DFT results

- Yb2Co12P7 (P-6): DFT-r2SCAN imaginary part of the interband dielectric function at 3 eV 14, imaginary part of the interband dielectric function at 5 eV 7.6
- La2MgGa4Al3 (P-4m2): DFT-r2SCAN imaginary part of the interband dielectric function at 0.5 eV 64, imaginary part of the interband dielectric function at 0.75 eV 53, imaginary part of the interband dielectric function at 1 eV 38, imaginary part of the interband dielectric function at 1.25 eV 30, imaginary part of the interband dielectric function at 1.5 eV 30, imaginary part of the interband dielectric function at 2 eV 30
- tetragonal TiCrN (P4/nmm): DFT-r2SCAN imaginary part of the interband dielectric function at 3 eV 13, imaginary part of the interband dielectric function at 5 eV 10
- orthorhombic Ir3Y4Ge (Pmm2): DFT-r2SCAN imaginary part of the interband dielectric function at 3 eV 12, imaginary part of the interband dielectric function at 5 eV 7.2
- RhPd3Pt2 (P4/mmm): DFT-r2SCAN imaginary part of the interband dielectric function at 3 eV 12, imaginary part of the interband dielectric function at 5 eV 4.2
- hexagonal Ni6Ge2Sb (P-62m): DFT-r2SCAN imaginary part of the interband dielectric function at 3 eV 9.6, imaginary part of the interband dielectric function at 5 eV 9.2
- hexagonal Ga5IrY3 (P-62m): DFT-r2SCAN imaginary part of the interband dielectric function at 3 eV 18, imaginary part of the interband dielectric function at 5 eV 10
- hexagonal InNb4C2N (P-6m2): DFT-r2SCAN imaginary part of the interband dielectric function at 0.5 eV 52, imaginary part of the interband dielectric function at 0.75 eV 46, imaginary part of the interband dielectric function at 1 eV 22, imaginary part of the interband dielectric function at 1.25 eV 20, imaginary part of the interband dielectric function at 1.5 eV 20, imaginary part of the interband dielectric function at 2 eV 21
- hexagonal PtLuAs (P6_3/mmc): DFT-r2SCAN imaginary part of the interband dielectric function at 3 eV 13, imaginary part of the interband dielectric function at 5 eV 8.7
- cubic ZnPdTiMg (F-43m): DFT-r2SCAN imaginary part of the interband dielectric function at 0.5 eV 34, imaginary part of the interband dielectric function at 0.75 eV 72, imaginary part of the interband dielectric function at 1 eV 51, imaginary part of the interband dielectric function at 1.25 eV 28, imaginary part of the interband dielectric function at 1.5 eV 22, imaginary part of the interband dielectric function at 2 eV 14
- tetragonal Au5MgGe (P4/mmm): DFT-r2SCAN imaginary part of the interband dielectric function at 3 eV 7.7, imaginary part of the interband dielectric function at 5 eV 4.3
- orthorhombic InPt5Mg2 (Pbam): DFT-r2SCAN imaginary part of the interband dielectric function at 0.5 eV 55, imaginary part of the interband dielectric function at 0.75 eV 31, imaginary part of the interband dielectric function at 1 eV 38, imaginary part of the interband dielectric function at 1.25 eV 38, imaginary part of the interband dielectric function at 1.5 eV 45, imaginary part of the interband dielectric function at 2 eV 32
- Ba2Ni2Ir (R-3m): r2SCAN+rVV10 imaginary part of the interband dielectric function at 0.5 eV 23, imaginary part of the interband dielectric function at 0.75 eV 29, imaginary part of the interband dielectric function at 1 eV 18, imaginary part of the interband dielectric function at 1.25 eV 22, imaginary part of the interband dielectric function at 1.5 eV 19, imaginary part of the interband dielectric function at 2 eV 11
- hexagonal Fe3ScGe2 (P6/mmm): DFT-r2SCAN imaginary part of the interband dielectric function at 0.5 eV 41, imaginary part of the interband dielectric function at 0.75 eV 52, imaginary part of the interband dielectric function at 1 eV 48, imaginary part of the interband dielectric function at 1.25 eV 38, imaginary part of the interband dielectric function at 1.5 eV 28, imaginary part of the interband dielectric function at 2 eV 22
- monoclinic Ga3Pd2Y2 (C2/m): DFT-r2SCAN imaginary part of the interband dielectric function at 3 eV 8.7, imaginary part of the interband dielectric function at 5 eV 7.5
- monoclinic Ir3Ru2 (C2/c): DFT-r2SCAN imaginary part of the interband dielectric function at 3 eV 29, imaginary part of the interband dielectric function at 5 eV 8.2
- orthorhombic Au2AgLa (Pmmn): DFT-r2SCAN imaginary part of the interband dielectric function at 3 eV 6.1, imaginary part of the interband dielectric function at 5 eV 7.1
- cubic Pd2HfSc (Fm-3m): DFT-r2SCAN imaginary part of the interband dielectric function at 3 eV 3.5, imaginary part of the interband dielectric function at 5 eV 14
- tetragonal AgNiLa2C (P4/mmm): DFT-r2SCAN imaginary part of the interband dielectric function at 3 eV 6.7, imaginary part of the interband dielectric function at 5 eV 4.9
- orthorhombic Pd2Hf3N (Cmmm): DFT-r2SCAN imaginary part of the interband dielectric function at 3 eV 12, imaginary part of the interband dielectric function at 5 eV 8.6
- CaPtGe2Si (I4mm): DFT-r2SCAN imaginary part of the interband dielectric function at 3 eV 21, imaginary part of the interband dielectric function at 5 eV 7.7
- Sr2Cu2Al3 (C2/m): DFT-r2SCAN imaginary part of the interband dielectric function at 0.5 eV 49, imaginary part of the interband dielectric function at 0.75 eV 32, imaginary part of the interband dielectric function at 1 eV 26, imaginary part of the interband dielectric function at 1.25 eV 23, imaginary part of the interband dielectric function at 1.5 eV 20, imaginary part of the interband dielectric function at 2 eV 16
- tetragonal NiCo2ScC (P4/mmm): DFT-r2SCAN imaginary part of the interband dielectric function at 0.5 eV 19, imaginary part of the interband dielectric function at 0.75 eV 13, imaginary part of the interband dielectric function at 1 eV 16, imaginary part of the interband dielectric function at 1.25 eV 21, imaginary part of the interband dielectric function at 1.5 eV 18, imaginary part of the interband dielectric function at 2 eV 15
- Y2Pd3Ge4 (Cmce): DFT-r2SCAN imaginary part of the interband dielectric function at 3 eV 11, imaginary part of the interband dielectric function at 5 eV 8.7
- hexagonal Al2RuZr6 (P-62m): DFT-r2SCAN imaginary part of the interband dielectric function at 3 eV 15, imaginary part of the interband dielectric function at 5 eV 9.8
- orthorhombic GaPdCa (Pnma): DFT-r2SCAN imaginary part of the interband dielectric function at 3 eV 8.3, imaginary part of the interband dielectric function at 5 eV 4.7
- La4NTeSe2 (Cmcm): r2SCAN+rVV10 imaginary part of the interband dielectric function at 0.5 eV 39, imaginary part of the interband dielectric function at 0.75 eV 26, imaginary part of the interband dielectric function at 1 eV 20, imaginary part of the interband dielectric function at 1.25 eV 8.4, imaginary part of the interband dielectric function at 1.5 eV 5.7, imaginary part of the interband dielectric function at 2 eV 3.8
- monoclinic Zn3Mg2Sr2 (C2/m): DFT-r2SCAN imaginary part of the interband dielectric function at 3 eV 6.0, imaginary part of the interband dielectric function at 5 eV 2.7
- InSb3 (Amm2): r2SCAN+rVV10 imaginary part of the interband dielectric function at 3 eV 13, imaginary part of the interband dielectric function at 5 eV 6.5
- orthorhombic NiLa2Ge3 (Fmmm): DFT-r2SCAN imaginary part of the interband dielectric function at 0.5 eV 26, imaginary part of the interband dielectric function at 0.75 eV 18, imaginary part of the interband dielectric function at 1 eV 18, imaginary part of the interband dielectric function at 1.25 eV 22, imaginary part of the interband dielectric function at 1.5 eV 28, imaginary part of the interband dielectric function at 2 eV 19
- tetragonal Bi2GaMg (P4/mmm): r2SCAN+rVV10 imaginary part of the interband dielectric function at 0.5 eV 79, imaginary part of the interband dielectric function at 0.75 eV 39, imaginary part of the interband dielectric function at 1 eV 23, imaginary part of the interband dielectric function at 1.25 eV 21, imaginary part of the interband dielectric function at 1.5 eV 26, imaginary part of the interband dielectric function at 2 eV 20
- orthorhombic NbTiSi (Pnma): DFT-r2SCAN imaginary part of the interband dielectric function at 3 eV 17, imaginary part of the interband dielectric function at 5 eV 9.1